Calculated properties

According to r²SCAN, Ti4IrRh3As4 (No. 215) has a formation energy from the elements of -1.01 eV/atom.

According to r²SCAN, IrCo2Ni2Al5 (R3m) has an electronic density of states near the Fermi level (within about 0.2 eV) of 0.227 states/eV per atom, a near-EF spin polarization of 46.70 % and a highest spin magnetic moment among all atomic sites of 1.137 μB.